Within r2SCAN+D3(BJ)-ATM, Mg2GeSe4 (Fd-3m) is found to have a volume of 22.7 Å³ per atom.
Co3NiSi8 (cobalt nickel silicide) (Pm-3m) (biaxially strained by +4.5% in the (110) plane) was studied in WC, where its density of states within about 0.4 eV of the Fermi level equals 0.321 states/eV per atom, its energy relative to the unstrained cell equals 43.65 meV/atom and its mean in-plane stress, positive in tension equals 10.04 GPa.